## trinickel silicide (Ni3Si) in Pm-3m
r2SCAN results
⟨V_Bader⟩(Ni): 10.3 Å^3
⟨V_Bader⟩(Si): 10.7 Å^3

## Cu3 Ge1 Pt4 in I4/mmm
r2SCAN results
D(EF) with spin-orbit interaction: 0.36 per eV per atom

## Al3 Hf1 Zr12 in P4/mmm
r2SCAN results
energy width ΔE of the hyperbolic window: 0.00 eV
average interband ε₂ between 800 and 2500 nm: 56

## Y1 Zn5 in P6_3/mmc
r2SCAN results
PDOS(EF) of yttrium 4d orbitals per eV per atom of Y: 0.74
PDOS(EF) of zinc 3d orbitals per eV per atom of Zn: 0.006

## KMnP3O9 in R3
HSE06 results
magnitude of the largest Mn magnetic moment within atomic spheres: 4.29 μB

## Cu2 Ga1 Nd1 O7 Sr2 in Ima2
r2SCAN+U results
total magnetic moment μ_tot excluding 4f electrons: 0.00 μB per formula unit

## Ag2 P2 Sr1 in I4/mmm
r2SCAN results
volume per atom: 20.1 Å³ per atom

## Pt2 Si3 in P6_3/mmc
r2SCAN results
PDOS(EF) of platinum 5d orbitals per eV per atom of Pt: 0.17
PDOS(EF) of silicon 3p orbitals per eV per atom of Si: 0.21

## Ba2 Se4 Si1 in P2_1/c
r2SCAN+rVV10 shifted to the HSE06 gap results
static index of refraction (electronic only): 2.33
electronic contribution to the dielectric constant: 5.44
refractive index at 589 nm: 2.46
long-wavelength refractive-index anisotropy: 0.027
optical anisotropy Δn (589 nm): 0.031
Vd: 14

## iron(II) metasilicate orthopyroxene
r2SCAN+U results
⟨V_Bader⟩(Fe): 10.0 Å^3
⟨V_Bader⟩(Si): 2.8 Å^3
⟨V_Bader⟩(O): 14.1 Å^3

## Bi2 Sn3 Te6 in R-3m
HSE06 results
calculated minimum direct band gap: 0.56 eV
calculated SOC-corrected band gap: 0.00 eV

## Cl8 H2 Mn1 Tl1 in C2/m
r2SCAN+U+rVV10 results
H–Cl nearest-neighbor distance: 1.36 Å
Mn–Cl nearest-neighbor distance: 2.27 Å
Tl–Cl nearest-neighbor distance: 2.55 Å

## Co6 Si6 Zr1 in P6/mmm
r2SCAN results
shear modulus G: 144 GPa
Young modulus: 355 GPa
Poisson ratio (ν): 0.23
crystallographic density Dx: 6.65 g/cm3
hydrostatic bulk modulus: 217 GPa
universal elastic anisotropy index: 0.12

## barium chloride hydroxide (Ba(OH)Cl) in Pnma
r2SCAN results
C44: 22.1 GPa
C55: 24.8 GPa
C66: 16.7 GPa

## 6R-calcium digermanide in R-3m
r2SCAN results
K0: 57 GPa

## Ag1 F3 Ni1 in R-3
r2SCAN+U results
mean atoms-in-molecules (AIM) charge on Ag: 0.78 e
mean atoms-in-molecules (AIM) charge on Ni: 1.48 e
mean atoms-in-molecules (AIM) charge on F: -0.76 e

## Cu2 Si2 Sr3 in C2/m
r2SCAN results
Cu–Si nearest-neighbor distance: 2.41 Å
Sr–Cu nearest-neighbor distance: 3.06 Å

## I6 Sn1 Sr2 in C2/m
r2SCAN+rVV10 results
conduction-band mass along the layers: 0.51 m0
DOS effective mass md* of the conduction band: 1.7 m0
effective density of states at the conduction band edge at 300 K: 5.7e+19 cm^-3
energy distance from the lowest conduction band to the next: 0.70 eV
mh: 1.3 m0
intralayer hole effective mass: 1.2 m0

## As1 Ba2 Bi3 Pd4 in P-4m2
r2SCAN+rVV10 results
ε2 at 0.5 eV excluding the intraband (Drude) term: 63
ε2 at 0.75 eV excluding the intraband (Drude) term: 38
ε2 at 1 eV excluding the intraband (Drude) term: 34
ε2 at 1.25 eV excluding the intraband (Drude) term: 20
ε2 at 1.5 eV excluding the intraband (Drude) term: 13
ε2 at 2 eV excluding the intraband (Drude) term: 7.6

## C10H6N2O4Se2 in P2_1/c
r2SCAN+rVV10 results
mean atoms-in-molecules (AIM) charge on C: 0.59 e
mean atoms-in-molecules (AIM) charge on H: 0.07 e
mean atoms-in-molecules (AIM) charge on O: -1.20 e
mean atoms-in-molecules (AIM) charge on N: -1.29 e
mean atoms-in-molecules (AIM) charge on Se: 0.53 e

## BaV2O4(SeO3)2·H2O in P2_1/c
r2SCAN shifted to the HSE06 gap results
refractive index at 589 nm at 38° to the c axis: 1.98
n(589 nm) at 36° from the a axis: 2.13
n (E ∥ b, λ = 589 nm): 2.26

## Ag2 Pd5 Y1 in I4/mmm
r2SCAN results
electron occupation of the 4d subshell per yttrium atom: 1.9
barycentre of the filled part of the Y 4d band referenced to the Fermi energy: -2.77 eV
electron occupation of the 4d subshell per palladium atom: 9.4
barycentre of the filled part of the Pd 4d band referenced to the Fermi energy: -2.30 eV
electron occupation of the 4d subshell per silver atom: 9.8
barycentre of the filled part of the Ag 4d band referenced to the Fermi energy: -4.29 eV

## orthorhombic calcium dichloride in Pnnm
HSE06 results
calculated bandgap energy: 7.06 eV
experiment: band gap = 10.5 eV (single crystal, XPS and quantum yield)

## C11H13N3O8 in P-1
r2SCAN+rVV10 results
⟨V_Bader⟩(C): 7.0 Å^3
⟨V_Bader⟩(H): 4.1 Å^3
⟨V_Bader⟩(O): 16.8 Å^3
⟨V_Bader⟩(N): 15.3 Å^3